r2SCAN run on ZnTiNb2O8 [P2] finished: energy offset between the first and second valence bands = 0.14 eV
r2SCAN run on Zn2Ge3O8 [C2/m, monoclinic] finished: average Bader charge of Zn = 1.39 e, average Bader charge of Ge = 2.52 e, average Bader charge of O = -1.29 e
r²SCAN+U run on SmUO4 [R-3m] finished: spacing between the uppermost valence band and the next one of like spin = 1.68 eV
r2SCAN run on α-PrB3O6 finished: bulk modulus K = 134 GPa
r2SCAN run on Mg3TiPt2 [Fd-3m, cubic] finished: magnesium electric field gradient (Vzz) = -2.18 ×10²¹ V/m², asymmetry parameter η of the Mg EFG tensor = 0.49, Mg NQCC (absolute value) = 10.5 MHz, highest Mg NQR frequency = 3.02 MHz, titanium electric field gradient (Vzz) = -4.73 ×10²¹ V/m², asymmetry parameter η of the Ti EFG tensor = 0.00
r2SCAN run on ZrPd2Cu [Pmmn, orthorhombic] finished: formation energy = -0.61 eV/atom
r²SCAN+rVV10 shifted to the HSE06 gap run on C10H8F2O2 [P-1, triclinic] finished: n∞ = 1.63, optical permittivity ε_opt = 2.67, n(589 nm) = 1.65, zero-frequency electronic birefringence Δn(0) = 0.094, birefringence Δn at 589 nm = 0.100, Abbe's number = 64
r²SCAN+rVV10 run on Fr4TiSe4 [I-42m, tetragonal] finished: me* = 2.90 m_e
r²SCAN+rVV10 run on CaFeB [P4/nmm, tetragonal] finished: reflectance dip wavelength = 570 nm, reflectance R(λ_dip) = 34 %
r²SCAN+U run on SrLaMnTiO6 [Pc] finished: magnetic moment = 0.00 μB per atom
r2SCAN run on Zr6RhPt [R-3, rhombohedral] finished: hyperbolic bandwidth = 0.00 eV, average imaginary part of the interband relative permittivity (800–2500 nm) = 55
r²SCAN+rVV10 run on Rb3Ce2SnS6 [C2/m, monoclinic] finished: average Bader charge of Rb = 0.80 e, average Bader charge of Ce = 1.95 e, average Bader charge of Sn = 1.08 e, average Bader charge of S = -1.23 e